Within PET-OMAD-S (machine-learned potential), InTe4Y5 in I4/m, no. 87 (remark: without LO-TO splitting) is found to have a highest zone-center phonon of 180 cm-1.
Within r2SCAN meta-GGA, La_{Sc}^0 (next to 12 Al and 4 Sc) in Al8LaSc3 in Cm, no. 8 (36-site supercell) is found to have a mean outward shift of the defect site's first shell of neighbours of 0.069 Å and a largest shift of a host atom of 0.103 Å.
Cu5Rh in P4/mmm, no. 123 was studied in BLYP (remark: doubtful: it includes the strain energy of another functional's geometry), where its formation energy equals 0.08 eV/atom.
Within HISS, Mn_{Ni} in Fe2NNiZn in P4/mmm, no. 123 (with 16.7% manganese) is found to have a density of states within about 0.4 eV of the Fermi level of 0.178 states/eV per atom, a spin polarisation near the Fermi level of -11.75 %, a net spin moment of the cell of 36.9 μB and a largest spin moment on one atom of 3.854 μB.
Within GGA-PBEsol, Cl6Cs2MnTl(110) surface in Fm-3m, no. 225 (slab thickness = 7.5 Å) is found to have a surface energy of 0.17 J/m2.
Within GGA-PBEsol, Ag2Si2Tb in I4/mmm, no. 139 is found to have a magnetic moment of 1.17 μB/atom.
AgAlZr(11-20) surface in P-6m2, no. 187 (slab thickness = 6.7 Å) was studied in GGA-PBEsol, where its surface energy equals 1.74 J/m2.
AgAs2(001) surface in P21/c, no. 14 (slab thickness = 11.5 Å) was studied in DFT-LDA (remark: doubtful: it includes the strain energy of another functional's geometry), where its surface energy equals 1.01 J/m2.
Within GAM, Au6GaZn8(10-11) surface in R-3, no. 148 (slab thickness = 11.9 Å) (remark: doubtful: the cells may differ in a second way, such as a distortion that only some of them made, so their differences needn't come from the stated change) is found to have a work function of 4.37 eV.
Bi_{Ga} in beta-GaTe (1-in-16 replacement) was studied in rVV10, where its lattice constant a equals 4.189 Å, its lattice constant c equals 17.04 Å, its mean distance from the doped site to its 4 nearest neighbours equals 3.001 Å and its change in volume per atom equals 1.772 %.
Ca4In2O(001) surface in I41/amd, no. 141 (slab thickness = 13.7 Å) was studied in DFT-LDA (remark: doubtful: it includes the strain energy of another functional's geometry), where its surface energy equals 0.89 J/m2.
Al2Ni(100) surface in Immm, no. 71 (slab thickness = 7.8 Å) was studied in GGA-PBEsol, where its density of states within about 0.2 eV of the Fermi level equals 0.320 states/eV per atom.
Within HISS, Co4NiPt5 in P4/mmm, no. 123 is found to have a density of states within about 0.4 eV of the Fermi level of 0.342 states/eV per atom, a spin polarisation near the Fermi level of -39.29 % and a largest spin moment on one atom of 2.468 μB.
Bi substituting for Mg in Li2MgBr4 in Cmmm (1 in 8) was studied in r²SCAN+D3(BJ)-ATM, where its net spin moment of the cell equals 1 μB.
Pt_{Pd} (site 3 of 4) in Pd20Te7 in R-3, no. 148 (1-in-20 replacement) was studied in GGA-PBEsol, where its substitution energy equals 0.50 eV.
MgSrZn(101) surface in P4/nmm, no. 129 (slab thickness = 7.9 Å) was studied in r2SCAN meta-GGA, where its surface energy equals 0.75 J/m2.